Calculated properties

tetragonal Cu2GeP4Sn (I-4) was studied in DFT-PBEsol, where its frequency of the lowest Γ-point optical mode (negative values denote imaginary frequencies) equals 90.20 cm-1.
Within TM, TiGe2 (P6222) (remark: doubtful: the cell isn't fully relaxed) is found to have a DOS within ~0.2 eV of EF of 0.440 states/eV per atom.
Within DFT-PBEsol, dehydroxylated pyrophyllite (Al2O11Si4) (P-1) (remark: doubtful: it includes the strain energy of another functional's geometry) is found to have a heat of formation of -2.82 eV atom⁻¹.
tetragonal CaCuFTe (P4/nmm) ((001) in-plane biaxial strain of -0.75%) was studied in vdW-DF3-opt2, where its strain energy equals 0.771 meV atom⁻¹ and its average of the two in-plane principal stresses (tension taken as positive) equals -0.723 GPa.